La2PSe (R-3m, no. 166) was studied in DFT-r2SCAN, where its average DOS within approximately ±0.2 eV of the Fermi level equals 0.392 states/eV per atom, its average electron speed at the Fermi level equals 6.067 10⁵ m/s, its ħω_p (directional average) equals 3.993 eV, its Drude ħω_p (ab-plane component) equals 4.129 eV, its intraband plasma frequency ωp (E ∥ c) equals 3.704 eV and its product of resistivity and electron mean free path, averaged over directions equals 20.85 10⁻¹⁶ Ω m².

Within DFT-r2SCAN, InHf (P21/m, no. 11) is found to have an average distance from the Hf site to its 12 nearest neighbors of 3.123 angstrom.

Within DFT-HSE06, CuPt2Zn (I-4m2) (remark: without LO-TO splitting) is found to have a highest-frequency Γ mode without LO–TO splitting of 193 cm⁻¹.

ZnSbS (Pmn21, no. 31) (at the lattice parameters of CoSbS) was studied in DFT-r2SCAN, where its average DOS within approximately ±0.2 eV of the Fermi level equals 0.320 states/eV per atom, its ħω_p (directional average) equals 5.127 eV and its product of resistivity and electron mean free path, averaged over directions equals 14.65 10⁻¹⁶ Ω m².

GaMo6Sb (Pm-3, no. 200) was studied in PET-OMat-S (machine-learned potential), where its B0 equals 223 GPa.

Within WC, RbCsO2 (Imm2, no. 44) (remark: doubtful: it includes the strain energy of another functional's geometry) is found to have a formation energy of -1.06 eV per atom.

Within LDA+SOC, InAl2 (R-3m) (remark: doubtful) is found to have an average electron speed at the Fermi level of 10.64 10⁵ m/s.

Within TASK, HgHfSe2 (P3m1, no. 156) is found to have a reciprocal of the direction-averaged inverse hole effective mass of 1.060 mₑ.